With PW91, we obtain for the (001) surface of Fe2Co3 (I4/mmm) (7.1 Å film) (remark: doubtful: it includes the strain energy of another functional's geometry) a surface energy γ of 2.66 J/m2.
With PBEsol, we obtain for the (001) surface of FeB-type HfSi (5.2 Å film) (remark: doubtful: it includes the strain energy of another functional's geometry) a surface energy γ of 2.60 J/m2.